Simulation summary

At the DFT-PBEsol level, Ga4As3Bi [P-43m] shows an energy of formation of -0.2 eV/atom.

According to SevenNet-0 (machine-learned potential), In3GaAl2Sb6 [Pmm2] has an energy of formation of -0.1 eV/atom.

According to MS1, Cu2SnSb [R3m] (remark: doubtful: it includes the strain energy of another functional's geometry) has an energy of formation of 0.1 eV/atom.

According to rVV10, CuH4WNS4 [I-4] has an energy of formation of -0.5 eV/atom.

According to rev-vdW-DF2, Ta4C3Si [Pmm2] (remark: doubtful: it includes the strain energy of another functional's geometry) has an energy of formation of -0.1 eV/atom.

At the DFT-PBEsol level, Li5NI2 [Immm] shows an energy of formation of -0.9 eV/atom.

According to r2SCAN+D3(BJ)-ATM+SOC, HfTiCSb [P-6m2] has an energy of formation of -0.8 eV/atom.

At the DFT (LDA) level, Be4Zn4S5Se3 [P3m1] (remark: doubtful: it includes the strain energy of another functional's geometry) shows an energy of formation of -0.9 eV/atom.